Simulation summary

DFT (PBEsol) predicts that a (110)-oriented surface of cubic intermetallic Sc<sub>2</sub>RhZn (Fm-3m) (4.6 Å thick film) has a surface energy σ of 1.35 J/m². HISS predicts that a (11-20)-oriented surface of trigonal GaAl<sub>2</sub>N<sub>2</sub>P (P3m1) (5.0 Å thick film) (remark: doubtful: it includes the strain energy of another functional's geometry) has a surface energy σ of 1.11 J/m². r2SCAN meta-GGA gives a (110)-oriented surface of tetragonal intermetallic ScZrRuCo (P4mm) (4.5 Å thick film) (remark: doubtful: it includes the strain energy of another functional's geometry) a surface energy σ of 2.02 J/m². r2SCAN meta-GGA predicts that the (100) surface of Ca3Ag2 (P4/mbm) (16.0 Å film) has a surface energy σ of 0.69 J/m². BEEF-vdW predicts that a (100)-oriented surface of monoclinic hafnium zirconium nitride HfZr<sub>5</sub>N<sub>5</sub> (C2/m) (14.5 Å thick film) (remark: doubtful: it includes the strain energy of another functional's geometry) has a surface energy σ of 2.74 J/m². r2SCAN meta-GGA predicts that a (10-10)-oriented surface of rhombohedral scandium gold germanide Sc<sub>4</sub>Au<sub>3</sub>Ge (R-3m) (6.8 Å thick film) has a surface energy σ of 1.25 J/m². PET-OMAD-S (machine-learned potential) gives a (11-20)-oriented surface of trigonal ordered Hg<sub>0.25</sub>Zn<sub>0.75</sub>S (P3m1) (5.8 Å thick film) a surface energy σ of 0.39 J/m². DFT (PBEsol) gives the (101) surface of NbSn2 (I4/mcm) (6.5 Å film) (remark: doubtful: the cells may differ in a second way, such as a distortion that only some of them made, so their differences needn't come from the stated change) a surface energy σ of 1.22 J/m². HSE06 hybrid DFT gives a (010)-oriented surface of orthorhombic CoAsS (Pmn2<sub>1</sub>) (4.5 Å thick film) (remark: doubtful: it includes the strain energy of another functional's geometry) a surface energy σ of 2.04 J/m². r²SCAN+SOC gives a (100)-oriented surface of orthorhombic titanium rhodium silicide TiRhSi (Pnma) (9.3 Å thick film) (remark: doubtful: it includes the strain energy of another functional's geometry) a surface energy σ of 2.51 J/m². vdW-DF3-opt2 predicts that a (101)-oriented surface of tetragonal bismuth niobium oxide BiNbO<sub>4</sub> (I4<sub>1</sub>/a) (9.6 Å thick film) (remark: doubtful: it includes the strain energy of another functional's geometry) has a surface energy σ of 0.68 J/m². PET-OMat-S+D3(BJ) (machine-learned potential) gives a (100)-oriented surface of orthorhombic ordered InAs<sub>0.2</sub>Sb<sub>0.8</sub> (Imm2) (9.1 Å thick film) a surface energy σ of 0.54 J/m². HSE06 hybrid DFT predicts that the (010) surface of Cs2SrZn2S4 (C2/m) (8.1 Å film) (remark: doubtful: it includes the strain energy of another functional's geometry) has a surface energy σ of 0.49 J/m². r2SCAN meta-GGA gives a (100)-oriented surface of tetragonal nickel zirconium germanide Ni<sub>2</sub>ZrGe<sub>2</sub> (I4/mmm) (3.8 Å thick film) a surface energy σ of 1.76 J/m². HSE06 hybrid DFT predicts that a (100)-oriented surface of tetragonal intermetallic Ca<sub>2</sub>Au<sub>2</sub>Zn (P4/mbm) (3.7 Å thick film) (remark: doubtful: it includes the strain energy of another functional's geometry) has a surface energy σ of 0.75 J/m². HSE06 hybrid DFT predicts that the (100) surface of TlFeS2 (C2/m) (10.1 Å film) (remark: not the ground state; doubtful: it includes the strain energy of another functional's geometry) has a surface energy σ of 0.08 J/m². r2SCAN meta-GGA gives a (110)-oriented surface of tetragonal intermetallic Mg<sub>4</sub>ScRh<sub>5</sub> (P4/mmm) (6.6 Å thick film) a surface energy σ of 1.77 J/m². DFT (PBEsol) gives the (001) surface of BaAgI3 (C2/m) (10.2 Å film) a surface energy σ of 0.15 J/m². PET-OMat-S (machine-learned potential) predicts that the (110) surface of Zr4CN (I41md) (5.4 Å film) has a surface energy σ of 1.83 J/m². EAM (force field) gives a (11-20)-oriented surface of rhombohedral intermetallic Ag<sub>3</sub>Al (R-3m) (4.3 Å thick film) a surface energy σ of 1.14 J/m². r²SCAN+SOC gives a (11-20)-oriented surface of rhombohedral hafnium tantalum molybdenum carbide HfTa<sub>2</sub>MoC<sub>3</sub> (R3m) (4.7 Å thick film) (remark: doubtful: it includes the strain energy of another functional's geometry) a surface energy σ of 3.36 J/m². PET-OMat-S (machine-learned potential) gives the (10-10) surface of NiAs-type NbS (P63/mmc) (14.1 Å film) a surface energy σ of 0.79 J/m². HISS predicts that a (101)-oriented surface of tetragonal intermetallic ScTi<sub>2</sub>Ga<sub>4</sub> (I4/mmm) (16.6 Å thick film) (remark: doubtful: it includes the strain energy of another functional's geometry) has a surface energy σ of 1.62 J/m². DFT-LDA gives a (100)-oriented surface of orthorhombic intermetallic NbPt<sub>3</sub> (Pmmn) (6.8 Å thick film) (remark: doubtful: it includes the strain energy of another functional's geometry) a surface energy σ of 2.22 J/m².